Q: What does GGA-PBE give for a nanosheet of ordered W$_{0.5}$Mo$_{0.5}$Te$_2$ (in-plane strain: -1.2%, biaxial)?
A: The ionization energy is 4.76 eV.

Task: estimate the GGA-PBE result for YGaAl$_4$N$_6$ (Cm, No. 8) ((100) plane strained biaxially by +3%).
Answer: theoretical lowest direct bandgap 2.561 eV

Q: What does PBE+D3(BJ) give for Rb$_3$BrI$_2$ (P$\bar{3}$m1, No. 164) (cell parameters taken from K$_3$BrI$_2$)?
A: The theoretical lowest direct bandgap is 4.013 eV.

Task: estimate the r²SCAN result for cesium silver antimony chloride double perovskite (Fm$\bar{3}$m, No. 225) ((001) plane strained biaxially by -1.5%).
Answer: theoretical energy band gap 1.39 eV